Calculated properties

Crystal; Space group; System; Functional; Remark; Formation energy [eV]
Hg5ZnSeTe5; P1, triclinic; neutral Hg-site vacancy (site 2 of 5), 36-atom supercell, referenced to the pure elements; DFT-r2SCAN; -; 1.5
Li2PbF6; R3, rhombohedral; neutral Li self-interstitial, 36-atom supercell, referenced to the pure elements; SevenNet-0 (machine-learned potential); -; -4.5
ordered GaP0.5As0.25Sb0.25; P-4m2, tetragonal; neutral As antisite on the Ga site (next to 2 P and 2 Sb), 32-atom supercell, referenced to the pure elements; DFT (LDA); doubtful: it includes the strain energy of another functional's geometry; 1.7
In2Ga2S3Se3; Cm; neutral S interstitial, 30-atom cell, from the pure elements; r2SCAN+D3(BJ); -; 1.3
Co3Pt5; Cmmm, orthorhombic; neutral Co-site vacancy (next to 2 Co and 10 Pt), Co-rich environment, 32 atoms per supercell; DFT-r2SCAN; doubtful; 1.3
Ra2FeTaO6; Fm-3m, cubic; neutral Ra-site vacancy, 40-atom supercell, referenced to the pure elements; DFT-PBEsol; "not the ground state; doubtful: the cell isn't fully relaxed"; 7.5
Pt8Au; I4/mmm; neutral Pt vacancy (next to 2 Au and 10 Pt), 27-atom cell, Pt-rich; MACE-MPA-0 (machine-learned potential); -; 0.8
GaAl5P4As2; P3m1, trigonal; neutral Al antisite on the As site (next to 4 Al), 36-atom supercell, referenced to the pure elements; MACE-MPA-0+D3(BJ) (machine-learned potential); -; 2.9